DFT results

Crystal & Space group & Functional & Energy of mixing from Ir2PtAl3 and Ir2PtCo3 in the P4/mmm structure [meV/atom] & Poisson's ratio (Hill average) & Longitudinal speed of sound in a polycrystal [km/s] & Transverse speed of sound in a polycrystal [km/s] & Elastic Debye temperature [K] \\
\hline
Ir4Pt2Al3Co3 & I4/mmm & GGA-PBEsol & 55.04 & 0.309 & 5.185 & 2.725 & 384.4 \\